[r²SCAN+rVV10] OH/H-terminated AlN(10-10) (one OH per surface Al, one H per surface N), etch step *Al + *OH + HF(g) + H2O(g) → *Al-F + H2O(g) + H2O(g) (HF turning OH into H2O, with H2O as the proton's relay), simulation box with 0.93 nm² in-plane area (remark: the surface is metastable, as it has a lower form): ZPE correction to the activation energy from the adsorbed state = -0.11 eV, ΔZPE (separated reactants → TS) = 0.08 eV, zero-point vibrational energy (ZPVE) correction to the coadsorption energy of the two unreacted molecules = 0.19 eV, ZPVE term in ΔEr (sep. reactants → sep. products) = 0.01 eV
[HSE06 on r²SCAN geometries] a-In-Zn-O (cation ratio In:Zn = 5:1), O atom (bonded to 3 In and 1 Zn; 3.03 Å from the defect) at an O vacancy holding one H (charge +1; as H on metal; the missing O was bonded to 3 In; nearest metals In at 1.9 Å, In at 2.0 Å, In at 2.1 Å, In at 3.6 Å and In at 3.7 Å) (remark: such values missed their lab check; a learned potential made the glass): ¹⁷O NMR quadrupolar coupling parameter C_Q = 1.28 MHz
[r2SCAN] a-In-Ga-O (cation ratio In:Ga = 1:5), O atom (bonded to 3 Ga; 3.20 Å from the defect) at interstitial H (charge -1; as H on metal; nearest metals Ga at 1.6 Å, Ga at 2.3 Å, Ga at 2.4 Å, Ga at 2.9 Å and In at 3.2 Å) (remark: such values missed their lab check; a learned potential made the glass; usually not the lowest form at this charge): ¹⁷O NMR quadrupolar coupling parameter C_Q = 4.01 MHz, asymmetry parameter of the nuclear quadrupole interaction = 0.24
[HSE06] hexagonal La2O3 (P-3m1), complex of Y incorporated on the La sublattice and an O interstitial, charge -1, spin 1/2, about Cs symmetry, nucleus: La with 7 O at 2.35 to 2.73 Å, 3.93 Å from the atom with the most spin (remark: this charge is never the stable one; the isotropic part lacks core polarization): ¹³⁹La isotropic hyperfine coupling constant = 23.1 MHz, ¹³⁹La dipolar hyperfine term A_dip (A∥ = A_iso + 2A_dip) = 10.5 MHz